At the HSE06 level, an In–In defect pair (In_Sn–In_Sn) in rutile SnO2 (space group P4_2/mnm, tetragonal) (charge -1, spin 1/2, about Cs symmetry, nucleus: Sn with 6 O at 2.01 to 2.12 Å, 2.12 Å from the atom with the most spin) (remark: the isotropic part lacks core polarization) shows a Fermi contact term of the ¹¹⁹Sn hyperfine interaction of 141 MHz and an A_dip(¹¹⁹Sn) (A∥ = A_iso + 2A_dip) of 6.34 MHz.